Simulation summary

Formula & Case & Theory & Remark & Isotropic ¹¹⁵In hyperfine coupling a [MHz] & Axial ¹¹⁵In hyperfine coupling b (A∥ = a + 2b) [MHz] \\
\hline
bixbyite In₂O₃ & point defect Ca_In, charge 0, spin 1/2, on the In site with 6 O at a mean 2.18 Å, about C1 symmetry, nucleus: In with 6 O at 2.13 to 2.29 Å, 4.83 Å from the atom with the most spin & PBEsol on HSE06 geometries & a lower, rearranged state exists; the isotropic part lacks core polarization & -61.9 & 2.41 \\